Simulation summary

At the ωB97M-V/SMD//B3LYP-D4 level, the aqueous-phase reaction of H2O with Ge(GeH3)(OH)F-GeH3 (Ge cluster model) that breaks the Ge-Ge bond (3 further explicit waters, in pure water, an alternative to the lowest path found, direct path with no adduct) (remark: this method missed its lab check; ωB97M-V's barriers for Ge and SiGe are far above those from measured etch rates) shows an effective activation Gibbs energy at 25 °C (maximum rise above the lowest preceding minimum, reactants included) of 144.4 kJ/mol.
According to LC-ωPBE-D3(BJ)/SMD//B3LYP-D4, the aqueous cleavage of the Si-O bond of Si(OSiH3)2(O⁻)-OSiH3 (a cluster model of SiO2 in an alkali) by HF (3 further explicit waters, etchant at 1 mol/L, associative path) (remark: this method missed its lab check) has an effective activation Gibbs energy at 25 °C (maximum rise above the lowest preceding minimum, reactants included) of 57.1 kJ/mol and a log₁₀(k_TST/s⁻¹) per bond (25 °C, [etchant] = 1 M) of 2.8.